We ran r2SCAN + SOC on Ca3OSe2 in C2/c and found that its valence-band spin splitting is 0.00 meV, its valence-band spin-splitting coefficient α is 0.00 eV Å, its conduction-band spin splitting Δc is 0.00 meV and its conduction-band spin-splitting constant α is 0.00 eV Å.

When C₃₂H₂₈N₂O₆S₂ in P-1 is calculated with r2SCAN + SOC, the valence-band spin splitting is 0.00 meV, the valence-band spin-splitting coefficient α is 0.00 eV Å, the conduction-band spin splitting Δc is 0.00 meV and the conduction-band spin-splitting constant α is 0.00 eV Å.

We ran r2SCAN + SOC on TlBC4N4 in I41/a and found that its valence-band spin splitting is 0.00 meV, its valence-band spin-splitting coefficient α is 0.00 eV Å, its conduction-band spin splitting Δc is 0.00 meV and its conduction-band spin-splitting constant α is 0.00 eV Å.

When H₂O in C222₁ is calculated with r2SCAN + SOC, the valence-band spin splitting is 0.00 meV and the conduction-band spin splitting Δc is 0.00 meV.

When C₁₆H₈F₆ in C2/c is calculated with r2SCAN + SOC, the valence-band spin splitting is 0.00 meV, the valence-band spin-splitting coefficient α is 0.00 eV Å, the conduction-band spin splitting Δc is 0.00 meV and the conduction-band spin-splitting constant α is 0.00 eV Å.

We ran r2SCAN + SOC on LaThN₂I in P2₁/m and found that its valence-band spin splitting is 0.00 meV, its valence-band spin-splitting coefficient α is 0.00 eV Å, its conduction-band spin splitting Δc is 0.00 meV and its conduction-band spin-splitting constant α is 0.00 eV Å.

We ran r2SCAN + SOC on K2BaZn2O4 in C2/m and found that its valence-band spin splitting is 0.00 meV, its valence-band spin-splitting coefficient α is 0.00 eV Å, its conduction-band spin splitting Δc is 0.00 meV and its conduction-band spin-splitting constant α is 0.00 eV Å.

When Sr₂H₃I in P-3m1 is calculated with r2SCAN + SOC, the valence-band spin splitting is 0.00 meV, the valence-band spin-splitting coefficient α is 0.00 eV Å, the conduction-band spin splitting Δc is 0.00 meV and the conduction-band spin-splitting constant α is 0.00 eV Å.